Task: estimate the ωB97X-D3(BJ) result for gaseous WF2(NH2)⁺ (triplet, cation of: amidodifluorotungsten) (remark: a ground state's spin is unsure).
Answer: Hirshfeld charge on the W atom 1.09 e, Hirshfeld charge on each F atom -0.11 e, Hirshfeld charge on the amido ligand 0.13 e, Hirshfeld spin population on the W atom 1.89, Hirshfeld spin population on each F atom 0.02 and Hirshfeld spin population on the amido ligand 0.08

Q: What does ωB97X-D3(BJ) give for gaseous W(C6H6)⁺ (doublet, cation of: (benzene)tungsten)?
A: The Hirshfeld charge on the W atom is 0.71 e, the Hirshfeld charge on the benzene ligand is 0.29 e, the Hirshfeld spin population on the W atom is 0.95 and the Hirshfeld spin population on the benzene ligand is 0.05.

Q: What does ωB97X-D3(BJ) give for gaseous WH5 (name: tungsten pentahydride)?
A: The Hirshfeld charge on the W atom is 0.45 e, the least positive Hirshfeld charge on one H atom is -0.11 e, the most positive Hirshfeld charge on one H atom is -0.07 e, the Hirshfeld spin population on the W atom is 0.96 and the Hirshfeld spin population on each H atom is 0.01.

Task: estimate the ωB97X-D3(BJ) result for gaseous WEtCl5⁺ (doublet, rearranged, cation of: pentachloro(ethyl)tungsten).
Answer: Hirshfeld charge on the W atom 0.55 e, least positive Hirshfeld charge on one Cl atom 0.01 e, most positive Hirshfeld charge on one Cl atom 0.11 e, Hirshfeld spin population on the W atom 0.73, lowest Hirshfeld spin population on one Cl atom 0.01 and highest Hirshfeld spin population on one Cl atom 0.10

Task: estimate the ωB97X-D3(BJ) result for gaseous WFCl4⁻ (triplet, anion of: tetrachlorofluorotungsten).
Answer: Hirshfeld charge on the W atom 0.41 e, Hirshfeld charge on the F atom -0.23 e, least positive Hirshfeld charge on one Cl atom -0.37 e, most positive Hirshfeld charge on one Cl atom -0.22 e, Hirshfeld spin population on the W atom 1.58 and Hirshfeld spin population on the F atom 0.06

Q: What does ωB97X-D3(BJ) give for gaseous W(CO)4(PF3) (name: tetracarbonyl(trifluorophosphine)tungsten)?
A: The Hirshfeld charge on the W atom is 0.08 e, the least positive Hirshfeld charge on one carbonyl ligand is -0.10 e, the most positive Hirshfeld charge on one carbonyl ligand is 0.01 e and the Hirshfeld charge on the trifluorophosphine ligand is 0.03 e.

Task: estimate the ωB97X-D3(BJ) result for gaseous WF3Cl (name: chlorotrifluorotungsten) (remark: a ground state's spin is unsure).
Answer: Hirshfeld charge on the W atom 0.62 e, least positive Hirshfeld charge on one F atom -0.18 e, most positive Hirshfeld charge on one F atom -0.17 e and Hirshfeld charge on the Cl atom -0.09 e

Task: estimate the ωB97X-D3(BJ) result for gaseous WF5(SMe)⁺ (doublet, cation of: pentafluoro(methanethiolato)tungsten).
Answer: Hirshfeld charge on the W atom 1.03 e, least positive Hirshfeld charge on one F atom -0.11 e, most positive Hirshfeld charge on one F atom -0.07 e, Hirshfeld charge on the methanethiolato ligand 0.48 e, Hirshfeld spin population on the W atom 0.02 and lowest Hirshfeld spin population on one F atom -0.01

Q: What does ωB97X-D3(BJ) give for gaseous WI6⁻ (doublet, anion of: tungsten hexaiodide)?
A: The Hirshfeld charge on the W atom is 0.24 e, the least positive Hirshfeld charge on one I atom is -0.22 e, the most positive Hirshfeld charge on one I atom is -0.20 e, the Hirshfeld spin population on the W atom is 0.79, the lowest Hirshfeld spin population on one I atom is 0.03 and the highest Hirshfeld spin population on one I atom is 0.05.

Task: estimate the ωB97X-D3(BJ) result for gaseous WO3⁺ (doublet, cation of: tungsten trioxide).
Answer: Hirshfeld charge on the W atom 1.35 e, least positive Hirshfeld charge on one O atom -0.16 e, most positive Hirshfeld charge on one O atom -0.02 e, Hirshfeld spin population on the W atom -0.08, lowest Hirshfeld spin population on one O atom 0.10 and highest Hirshfeld spin population on one O atom 0.88

Q: What does ωB97X-D3(BJ) give for gaseous W(CO)(PH3)⁺ (sextet, cation of: carbonyl(phosphine)tungsten)?
A: The Hirshfeld charge on the W atom is 0.40 e, the Hirshfeld charge on the carbonyl ligand is 0.18 e, the Hirshfeld charge on the phosphine ligand is 0.42 e, the Hirshfeld spin population on the W atom is 4.51, the Hirshfeld spin population on the carbonyl ligand is 0.32 and the Hirshfeld spin population on the phosphine ligand is 0.16.

Task: estimate the ωB97X-D3(BJ) result for gaseous WHCl2⁻ (quintet, anion of: dichlorohydridotungsten).
Answer: Hirshfeld charge on the W atom -0.01 e, Hirshfeld charge on the H atom -0.17 e, least positive Hirshfeld charge on one Cl atom -0.42 e, most positive Hirshfeld charge on one Cl atom -0.40 e, Hirshfeld spin population on the W atom 3.62 and Hirshfeld spin population on the H atom 0.06

Task: estimate the ωB97X-D3(BJ) result for gaseous W(OMe)3 (name: trimethoxotungsten).
Answer: Hirshfeld charge on the W atom 0.34 e, least positive Hirshfeld charge on one methoxo ligand -0.16 e, most positive Hirshfeld charge on one methoxo ligand -0.09 e, Hirshfeld spin population on the W atom 0.88, lowest Hirshfeld spin population on one methoxo ligand 0.02 and highest Hirshfeld spin population on one methoxo ligand 0.09

Q: What does ωB97X-D3(BJ) give for gaseous WH2F4⁻ (doublet, anion of: tetrafluorodihydridotungsten)?
A: The Hirshfeld charge on the W atom is 0.46 e, the Hirshfeld charge on each H atom is -0.12 e, the least positive Hirshfeld charge on one F atom is -0.31 e, the most positive Hirshfeld charge on one F atom is -0.30 e, the Hirshfeld spin population on the W atom is 0.83 and the Hirshfeld spin population on each H atom is 0.01.

Task: estimate the ωB97X-D3(BJ) result for gaseous WO2(OMe)⁻ (singlet, anion of: methoxodioxotungsten).
Answer: Hirshfeld charge on the W atom 0.24 e, Hirshfeld charge on each lone O on the central W -0.49 e and Hirshfeld charge on the methoxo ligand -0.27 e

Q: What does ωB97X-D3(BJ) give for gaseous W(PF3)2⁺ (quartet, cation of: bis(trifluorophosphine)tungsten) (remark: a ground state's spin is unsure)?
A: The Hirshfeld charge on the W atom is 0.53 e, the Hirshfeld charge on each trifluorophosphine ligand is 0.24 e, the Hirshfeld spin population on the W atom is 2.70 and the Hirshfeld spin population on each trifluorophosphine ligand is 0.15.